Calculated properties

Compound, System, Theory, Remark, Result
intermediate structure of parallel bilayer MoS2 halfway between the AbA BcB and AbA CaC configurations, "+1% in-plane biaxial strain, sites labeled bottom to top, uppercase for anions and lowercase for cations", DFT-LDA, not checked against measurements, total energy relative to the AbA BcB configuration 20.45 meV per unit cell; distance from the top atomic plane of the lower layer to the bottom atomic plane of the upper layer 3.020 Å
parallel bilayer of WSe2 with its upper layer shifted 5/12 of the cell's long diagonal from AbA AbA stacking, "at +1% biaxial strain, sites lettered from the bottom, anions in capitals, AbA BcB is at 1/3", r²SCAN+rVV10, not checked against measurements, "total energy relative to the AbA BcB configuration 8.62 meV per unit cell; distance from the top atomic plane of the lower layer to the bottom atomic plane of the upper layer 3.322 Å; Δφ (electrostatic potential in vacuum, above minus below) -32.9 mV"
intermediate structure of parallel bilayer WS2 halfway between the AbA BcB and AbA CaC configurations, "+2% in-plane biaxial strain, sites labeled bottom to top, uppercase for anions and lowercase for cations", r²SCAN+rVV10, not checked against measurements, total energy relative to the AbA BcB configuration 14.93 meV per unit cell; distance from the top atomic plane of the lower layer to the bottom atomic plane of the upper layer 3.221 Å
a bilayer of WSSe (Se-W-S from the bottom) on WSe2 in AbA AbA stacking, "sites lettered from the bottom, anions in capitals, strained to a common lattice", optB86b-vdW, not checked against measurements; sensitive to the choice of valence shells, total energy relative to the AbA BcB configuration 67.13 meV per unit cell; distance from the top atomic plane of the lower layer to the bottom atomic plane of the upper layer 3.806 Å
bilayer of WSSe (S-W-Se from the bottom) on MoSe2 in AbA AbA stacking, "stacking notation starts at the bottom, capitals mark anions, common in-plane lattice imposed on the layers", DFT-LDA, not checked against measurements, "total energy relative to the AbA BcB configuration 75.64 meV per unit cell; distance from the top atomic plane of the lower layer to the bottom atomic plane of the upper layer 3.725 Å; Δφ (electrostatic potential in vacuum, above minus below) 648.0 mV"
parallel bilayer of trigonal prismatic MoSe2 with metal over metal and anion over anion, "+1% in-plane biaxial strain, sites labeled bottom to top, uppercase for anions and lowercase for cations", DFT-LDA, not checked against measurements, total energy relative to the AbA BcB configuration 78.62 meV per unit cell; distance from the top atomic plane of the lower layer to the bottom atomic plane of the upper layer 3.798 Å
bilayer of H-MoSTe (S-Mo-Te from the bottom) on MoSe2 in AbA AbA stacking, "stacking notation starts at the bottom, capitals mark anions, common in-plane lattice imposed on the layers", HSE06-D3(BJ) on r²SCAN+rVV10 geometries, "not checked against measurements; sensitive to the layer spacing, which this method didn't relax", total energy relative to the AbA BcB configuration 147.00 meV per unit cell
parallel bilayer of H-MoTe2 in AbA AbA stacking, "-1% in-plane biaxial strain, sites labeled bottom to top, uppercase for anions and lowercase for cations", r²SCAN+rVV10, not checked against measurements, total energy relative to the AbA BcB configuration 79.45 meV per unit cell; distance from the top atomic plane of the lower layer to the bottom atomic plane of the upper layer 4.275 Å
a parallel bilayer of WS2 on MoS2 in AbA CaC stacking, "sites lettered from the bottom, anions in capitals, strained to a common lattice", RPA@PBEsol on r²SCAN+rVV10 geometries, "not checked against measurements; sensitive to the layer spacing, which this method didn't relax", total energy relative to the AbA BcB configuration -0.71 meV per unit cell
bilayer of WSSe (S-W-Se from the bottom) on MoSSe (Se-Mo-S from the bottom) in AbA CaC stacking, "stacking notation starts at the bottom, capitals mark anions, common in-plane lattice imposed on the layers", rev-vdW-DF2, not checked against measurements; sensitive to the choice of valence shells, total energy relative to the AbA BcB configuration -1.27 meV per unit cell; distance from the top atomic plane of the lower layer to the bottom atomic plane of the upper layer 2.989 Å
a bilayer of MoSSe (Se-Mo-S from the bottom) on MoSe2 in AbA CaC stacking, "sites lettered from the bottom, anions in capitals, strained to a common lattice", optB86b-vdW, not checked against measurements; sensitive to the choice of valence shells, total energy relative to the AbA BcB configuration -0.90 meV per unit cell; distance from the top atomic plane of the lower layer to the bottom atomic plane of the upper layer 3.194 Å
bilayer of H-WSTe (Te-W-S from the bottom) on MoSe2 with its upper layer shifted 1/6 of the cell's long diagonal from AbA AbA stacking, "sites lettered from the bottom, anions in capitals, strained to a common lattice, AbA BcB is at 1/3", r²SCAN+rVV10, not checked against measurements, "total energy relative to the AbA BcB configuration 37.81 meV per unit cell; distance from the top atomic plane of the lower layer to the bottom atomic plane of the upper layer 3.805 Å; Δφ (electrostatic potential in vacuum, above minus below) -1356.2 mV"